First-principles data

## HfZrNi2Sn2 (R3m), -2% uniaxial strain along [0001]
DFT-LDA results
volume: 18 Å³/atom

## InAlP2 (R3m), at 8 GPa
r2SCAN+D4 results
volume: 21 Å³/atom

## BiSb3S6, sheet
HSE06@PBE results
ionisation energy: 6.2 eV

## MoSeTe (P-3m1, #164)
DFT-LDA results
hole conductivity effective mass (directional harmonic mean): 1.217 m_0

## NaCoMnF6 (P42nm)
PBE+U results
net magnetic moment μ: 0.8 Bohr magnetons per atom

## germanium monoselenide, sheet, +2.25% uniaxial strain along a shortest lattice vector
DFT (PBEsol) results
strain energy: 2.413 meV/atom
uniaxial membrane stress (negative in compression): 0.887 N/m

## MgPb2SSe2 (P-3m1)
DFT-LDA results
ΔEf: -0.8 eV/atom

## GaAl (Cmmm, #65)
DFT (PBE) results
average DOS within approximately ±0.2 eV of the Fermi level: 0.390 states/eV per atom

## BaPb2Zr3O9 (Amm2, #38)
DFT (PBE) results
volume: 15 Å³/atom

## InGa3O6 (R3, #146), +2% biaxial strain in the (0001) plane, other dimensions held
PET-OMAD-S (machine-learned potential) results
strain energy: 12.61 meV/atom
average in-plane stress (tensile positive): 9.177 GPa

## In5AlP6 (P-4m2, #115), +1.2% uniaxial strain along [001]
DFT (PBE) results
hole conductivity effective mass (directional harmonic mean): 0.147 m_0
strain energy: 0.694 meV/atom
uniaxial stress σ (positive in tension): 0.729 GPa

## Ti6CN5 (C2/m, #12), -3% biaxial strain in the (001) plane
PET-OMat-S (machine-learned potential) results
strain energy: 32.66 meV/atom
average in-plane stress (tensile positive): -18.81 GPa